First-principles data

At the r²SCAN level, NaPdF3 (space group P-1) (remark: without scattering by spins) shows a BTE-calculated LTC along the a axis at 300 K using r2SCAN of 1.65 W/mK, a κL along b at 300 K (r2SCAN, phonon BTE) of 1.50 W/mK, a lattice contribution to the c-axis thermal conductivity at 300 K from Boltzmann transport theory at the r2SCAN level of 2.03 W/mK, a direction-averaged phonon thermal conductivity of the isotopically pure crystal at 300 K from the Boltzmann transport equation with r2SCAN of 1.64 W/mK and a LTC in the direction of easiest heat flow at 300 K from the phonon Boltzmann equation at the r2SCAN level of 2.16 W/mK. At the HSE06, intrinsic part, bands filled at 300 K level, α-Ta2C shows an intrinsic spin Hall conductivity calculated with HSE06 of -1388 ħ/e S/cm and a σSH (HSE06, spin ∥ spin current) of 100 ħ/e S/cm. According to r²SCAN, AgCd2AlSe4 (space group Pmn21) has a volume per atom of 27 Å^3/atom. According to HSE06+D3, ThTe3 (space group P2_1/m) has a total magnetic moment per atom of 0.0 Bohr magnetons per atom. According to r2SCAN+rVV10, Ba2Ta2O7 (space group Cmcm) has a ρ of 7.77 g/cm3, an energy above the lowest-energy combination of other phases of 20 meV/atom and a cohesive energy Ec of 7.08 eV/atom. At the r2SCAN, quasi-harmonic to first order level, B2 IrAl (space group Pm-3m) shows an average linear CTE at 300 K (r2SCAN) of 7.6 ppm/K, a r2SCAN average linear TEC in the range 300–1000 K of 8.3 ppm/K, a Grüneisen γ (300 K, r²SCAN) of 2.04 and a r2SCAN thermal pressure coefficient at 300 K of 5.63 MPa/K. At the r²SCAN level, TiMoN2 (space group Pmmn) shows a maximum phonon frequency ω_max at the Gamma point (no NAC) of 687 1/cm. According to r²SCAN, Ca2Zn7Ga (space group P-4m2) has a bulk modulus B0 of 62 GPa. At the r²SCAN level, Rb3Au7 (space group Cmmm) shows a total magnetic moment per atom of 0.0 Bohr magnetons per atom. According to r2SCAN+U, VSiO3 (space group C2/c) (remark: without scattering by spins) has a BTE-calculated LTC along the a axis at 300 K using r2SCAN+U of 18.20 W/mK, a lattice thermal conductivity along the b axis at 300 K (BTE, r2SCAN+U) of 16.81 W/mK, a c-axis lattice thermal conductivity at 300 K from the Boltzmann transport equation with r2SCAN+U of 23.84 W/mK, a largest principal value of the r2SCAN+U BTE lattice thermal conductivity tensor at 300 K of 25.97 W/mK and a directionally averaged isotopically pure lattice thermal conductivity κ_lat at 300 K from the Boltzmann transport equation with r²SCAN+U of 20.05 W/mK. At the Boltzmann equation in PET-MAD, on a structure that the potential relaxed and DFT didn't level, AlSe (space group P63/mmc) (temperature: 300) shows an off-diagonal share of the lattice thermal conductivity at 300 K in an MLIP-based BTE calculation of 0.00 %, a 4-phonon scattering normalised by total scattering for heat-transporting modes at 300 K (phonon Boltzmann equation, MLFF) of 9.0 %, a mean free path above which phonons carry half of the heat at 300 K (Boltzmann transport, machine-learned potential) of 149.0 nm, a κph(300 K) along a from Boltzmann transport with a machine-learned force field of 41.69 W/mK, a MLIP-BTE κl ∥ b at 300 K of 41.69 W/mK and a lattice thermal conductivity κL in the c direction at 300 K from the phonon BTE with a machine learning interatomic potential of 1.17 W/mK. According to HSE06, SnGeSi2 (space group I-42d) has a κL along the highest-κL direction (BTE, HSE06, 300 K) of 59.10 W/mK and a ΔκL/κL from natural to isotopically pure composition (HSE06, 300 K) of 28.1 %. According to r2SCAN+rVV10, the (103) surface of AgCuCdSnSe4 (space group I-4) has an E_surf of 0.6 J/m^2. At the r2SCAN+U level, NaFeSnO4 (space group Pmc2_1) shows a ρ of 5.50 g/cm3 and an energy above the lowest-energy combination of other phases of 13 meV/atom. At the r²SCAN level, SrZn2O3 (space group Cmc2_1) (temperature: 300) shows a LTC in the direction of easiest heat flow at 300 K from the phonon Boltzmann equation at the r2SCAN level of 5.22 W/mK, a direction-averaged phonon thermal conductivity of the isotopically pure crystal at 300 K from the Boltzmann transport equation with r2SCAN of 4.56 W/mK, a 4-phonon to total scattering rate ratio for heat-carrying modes (phonon BTE, r2SCAN, 300 K) of 8.9 %, a phonon mean free path at which the normalized cumulative κL reaches 0.5 (BTE with r2SCAN, T = 300 K) of 14.9 nm, a BTE-calculated LTC along the a axis at 300 K using r2SCAN of 3.51 W/mK and a κL along b at 300 K (r2SCAN, phonon BTE) of 4.79 W/mK. According to HSE06 with spin-orbit coupling, Hg3SeS2 (space group C2) has a bandgap calculated using HSE06 with SOC of 1.53 eV. According to vdW-DF3-opt2, Ba2CuZn (space group P6_3/mmc) has a ρ of 4.68 g/cm3, an energy above the lowest-energy combination of other phases of -2 meV/atom and an electronic density of states at the Fermi level N(EF) of 0.88 per eV per atom. According to HSE06, with a core hole, pyrochlore Sm2Sn2O7 has a largest O 1s core-level shift between sites in HSE06 of 0.09 eV. According to B3LYP, Ti2SiO6 (space group P-31m) has a theoretical Eg of 3.1 eV. According to HSE06+D3, GeSb2Te4 (space group R-3m) (remark: without spin-orbit coupling) has a theoretical Eg of 0.2 eV. According to r2SCAN+rVV10, the (010) surface plane of Ga4AsP3 (space group Amm2) has an E_surf of 1.0 J/m^2. At the the Bethe-Salpeter equation (on r2SCAN's bands) level, Ba3Lu4O9 (space group R3) shows a BSE binding energy of the lowest singlet exciton of 0.497 eV, an energy of the lowest singlet exciton relative to the lowest triplet of 16.9 meV, a polarization-maximized oscillator strength of the lowest bright excitonic transition of 1.0 per nm³, a total oscillator strength per unit volume of the lowest-energy bright exciton of 0.329 per nm³, a splitting between the lowest singlet and the first non-dark singlet of 79 meV and a splitting between the lowest singlet and the lowest bright exciton of 79 meV. According to r²SCAN, Cd2MnSnO6 (space group R3) has a ΔHf of -1.7 eV/atom. At the r²SCAN level, Mg2Pd3In (space group R-3m) shows a root-mean-square Fermi speed ⟨v_F²⟩^(1/2) of 7.25 10⁵ m/s, a Drude plasma frequency for E ∥ a of 4.10 eV, a Drude plasma frequency for E ∥ b of 4.10 eV and a c-axis plasma frequency of 5.98 eV. According to HSE06+D3, LiHgI3 (space group Cmc2_1) has a ΔHf of -0.8 eV/atom. According to phonons alone in r2SCAN, at 300 K, Ti8C3N2 (space group C2/m) has a conduction-electron mean free path at 300 K calculated with r2SCAN plus any correction for spin-orbit interaction of 5.9 nm and a r2SCAN electron-phonon resistivity at 300 K, SOC-corrected where applicable of 36.47 μΩ-cm. According to r²SCAN, Ba3Pd4Tl7 (space group C2/m) has a ρ of 10.02 g/cm3, an energy above the lowest-energy combination of other phases of 20 meV/atom, a cohesive energy Ec of 3.10 eV/atom and an electronic density of states at the Fermi level N(EF) of 0.48 per eV per atom. At the Boltzmann equation in r2SCAN+rVV10 level, TlIn5S7 (space group P2_1/m) shows a coherence fraction κC/(κP + κC) at 300 K from r2SCAN BTE calculations of 28.59 %, a lattice thermal conductivity anisotropy ratio κ_max/κ_min at 300 K (BTE, r2SCAN) of 2.44, a lowest directional κL at 300 K (r2SCAN, phonon BTE) of 0.58 W/mK, an average relative linewidth ⟨Γ/ω⟩ at 300 K from the r2SCAN phonon Boltzmann equation of 4.34 % and a Tr(κL)/3 at 300 K from DFT (r2SCAN) and the Boltzmann transport equation of 0.90 W/mK. According to the Boltzmann equation for a metal (on r2SCAN's electron-phonon coupling, with PBEsol's spin-orbit correction), Zr3PbO (space group Cmcm) has a conduction-electron mean free path at 300 K calculated with r2SCAN plus any correction for spin-orbit interaction of 1.4 nm, a resistivity due to electron-phonon scattering at 300 K of 149.54 μΩ-cm, a line resistivity at 8 nm linewidth and 300 K (square cross-section, r2SCAN with any spin-orbit coupling correction) of 128.8 μΩ-cm, a r2SCAN Drude scattering time τ of electrons at 300 K, including any SOC correction of 3.9 fs, a maximum-to-minimum directional resistivity ratio from r2SCAN with any spin-orbit coupling correction of 2.24 and a minimum over directions of the phonon-limited resistivity ρ at 300 K (r2SCAN, with SOC correction if any) of 116.65 μΩ-cm. At the RPBE level, NdMo6Te8 (space group R-3) (compare: mixture) (remark: 4f levels left out) shows a GGA-RPBE atomic volume of 26.07 Å^3/atom and an E_form (GGA-RPBE) of -0.352 eV/atom. According to r2SCAN with the gap of HSE06, with independent particles, GeV2O7 (space group Pa-3) has a thin-film extinction coefficient (k) at λ = 248 nm of 0.82 and a refractive index n of the film at 248 nm of 2.68. According to HSE06, Li8TiS6 (space group P6_3cm) has a theoretical Eg (direct) of 3.55 eV.